DFT results

Within r2SCAN+rVV10, Y substituting for Sn (site 1 of 2) in FeSn2 (Fmmm) (1 in 24) (remark: doubtful: it includes the strain energy of another functional's geometry) is found to have a ΔE_sub of -1.11 eV.
Within LDA, a (11-20)-oriented InAl4As4Sb surface (R3m) (8.3 Å thin film) is found to have an electron affinity χ of 4.19 eV.
Pb substituting for Ca (site 1 of 3) in Ca5Y3S8 (R-3m) (1 in 10) was studied in PBEsol, where its DOS near E_F (about ±0.4 eV) equals 0.268 states/eV per atom.
Within HISS+SOC, a (110)-oriented TaNbVW surface (F-43m) (4.5 Å thin film) is found to have an electron work function of 4.65 eV.
Within SevenNet-0+D3(BJ) (machine-learned potential), Ca2HfThBr12 (Pmm2) is found to have a compression modulus of 24 GPa.
Within PBEsol, a neutral Ti vacancy defect in YTiNO2 (I212121) (40-atom supercell, referenced to the pure elements) is found to have a defect formation energy of 7.95 eV.
Sc2TiVO6 (R3) was studied in r2SCAN (remark: not the ground state), where its maximum site-projected spin moment equals 2.098 Bohr magnetons.
Within r2SCAN, ordered MnSi0.75Ge0.25 (R3) (remark: doubtful) is found to have a mixing enthalpy with respect to P213 MnSi and P213 MnGe of 19.72 meV/atom.
A neutral Ti-on-Hf antisite (site 3 of 5) in Hf5Ti3C8 (P1) (48-atom cell) was studied in r2SCAN, where its mean outward displacement of first-shell atoms from the defect site equals -0.043 Å and its max. displacement of host atoms equals 0.045 Å.
Within r2SCAN, SnSi2Ge3 (C2221) is found to have a lattice parameter a of 5.741 Å, a lattice constant b of 17.14 Å, a c of 5.725 Å, a density of 4.631 g/cm^3, a nearest-neighbor distance averaged over all atoms of 2.442 Å and an average bond length from Sn to its 4 closest atoms of 2.611 Å.
Within HSE06, La4Cd2Zn2SbP3O4 (Fmm2) (remark: doubtful: it includes the strain energy of another functional's geometry) is found to have a mixing enthalpy with respect to P-4m2 La2CdZnSb2O2 and P-4m2 La2CdZnP2O2 of 12.95 meV/atom.
Ta2MoGe2Si4 (C2) was studied in HSE12s, where its DOS near E_F (about ±0.4 eV) equals 0.244 states/eV per atom.